First-principles data

compound & space group & theory & remark & result \\
\hline
PdPt$_{2}$In$_{4}$ & R$\bar{3}$m & r²SCAN & metallic, and in good metals electrons carry most of the heat & bulk over shear modulus 5.80; longitudinal sound speed 3.45 km/s; transverse sound speed 1.29 km/s; mean sound speed 1.47 km/s; Debye temperature 158 K; minimum lattice thermal conductivity 0.44 W/(m K) \\
K$_{2}$LiScP$_{2}$ & Ibam & r²SCAN+rVV10 & - & nearest neighbours (Sc–P) 2.57 Å; nearest neighbours (Li–P) 2.69 Å; nearest neighbours (K–P) 3.32 Å \\
Sr$_{2}$InIO$_{6}$ & C2/m & r²SCAN shifted to the HSE06 gap & - & refractive index at 589 nm (nearly perpendicular to the ab plane) 2.51; refractive index at 589 nm (at 4° from a) 2.54; refractive index at 589 nm (along b) 2.55 \\
Na$_{2}$Cu$_{4}$S$_{3}$ & C2/m & r²SCAN & - & elastic constant (C46) -2.2 GPa \\